First-principles data

## Mg8In (space group C2/m), spin-orbit: if heavy
isotropic Eliashberg theory in r²SCAN results
superconducting T_c within the isotropic approximation to Eliashberg theory: 0.0 K

## Sc3GeSe2 (space group Immm)
isotropic Eliashberg theory in r²SCAN results
superconducting T_c within the isotropic approximation to Eliashberg theory: 0.0 K

## niobium molybdenum gallium carbide NbMoGaC (space group P6_3mc), spin-orbit: if heavy
isotropic Eliashberg theory in r²SCAN results
superconducting T_c within the isotropic approximation to Eliashberg theory: 8.1 K

## MnP-type PdGe (space group Pnma)
isotropic Eliashberg theory in PBEsol results
superconducting T_c within the isotropic approximation to Eliashberg theory: 0.0 K

## zirconium nickel phosphide ZrNi4P2 (space group P4_2/mnm)
isotropic Eliashberg theory in r²SCAN results
superconducting T_c within the isotropic approximation to Eliashberg theory: 0.6 K

## Sc3MgC4 (space group Immm)
isotropic Eliashberg theory in r²SCAN results
superconducting T_c within the isotropic approximation to Eliashberg theory: 0.1 K

## Hf3Al4C6 (space group R-3m)
isotropic Eliashberg theory in r²SCAN results
superconducting T_c within the isotropic approximation to Eliashberg theory: 0.0 K

## scandium titanium nitride Sc2Ti2N3 (space group C2/m)
isotropic Eliashberg theory in r²SCAN results
superconducting T_c within the isotropic approximation to Eliashberg theory: 0.2 K

## Sc3SeS2 (space group P-3m1), spin-orbit: if heavy
isotropic Eliashberg theory in r²SCAN results
superconducting T_c within the isotropic approximation to Eliashberg theory: 7.0 K

## TaV2C (space group I4/mmm), spin-orbit: if heavy
Eliashberg theory (on r²SCAN's linear response, with PBEsol's spin-orbit correction) results
superconducting T_c within the isotropic approximation to Eliashberg theory: 0.2 K
anisotropic Eliashberg T_c (r2SCAN, with any spin-orbit correction): 0.3 K
λ: 0.36
logarithmic average phonon frequency ω_log in r2SCAN, including any spin-orbit correction: 25.7 meV
Sommerfeld constant from r2SCAN with any spin-orbit coupling correction included: 7.66 mJ/(mol K²)
intrinsic London penetration depth from r²SCAN, with any correction for spin-orbit coupling: 54 nm

## yttrium magnesium nitride Y3MgN (space group Pm-3m)
isotropic Eliashberg theory in r²SCAN results
superconducting T_c within the isotropic approximation to Eliashberg theory: 0.0 K

## rock salt vanadium carbide (space group Fm-3m)
isotropic Eliashberg theory in PBEsol results
superconducting T_c within the isotropic approximation to Eliashberg theory: 14.4 K
observed: superconducting temperature 3.2 K (NaCl type, after C+ ion implantation)

## Y-Pt-Ga compound Y4Pt3Ga (space group Pm), spin-orbit: if heavy
Eliashberg theory (on r²SCAN's linear response, with PBEsol's spin-orbit correction) results
superconducting T_c within the isotropic approximation to Eliashberg theory: 0.4 K
anisotropic Eliashberg T_c (r2SCAN, with any spin-orbit correction): 0.5 K
λ: 0.44
logarithmic average phonon frequency ω_log in r2SCAN, including any spin-orbit correction: 11.0 meV
Sommerfeld constant from r2SCAN with any spin-orbit coupling correction included: 18.06 mJ/(mol K²)
intrinsic London penetration depth from r²SCAN, with any correction for spin-orbit coupling: 100 nm

## titanium nitride Ti5N2 (space group C2/c)
isotropic Eliashberg theory in r²SCAN results
superconducting T_c within the isotropic approximation to Eliashberg theory: 0.2 K

## Hf4GaC3 (space group P63/mmc)
isotropic Eliashberg theory in r²SCAN results
superconducting T_c within the isotropic approximation to Eliashberg theory: 0.0 K

## TiVC2 (space group R-3m)
isotropic Eliashberg theory in r²SCAN results
superconducting T_c within the isotropic approximation to Eliashberg theory: 4.8 K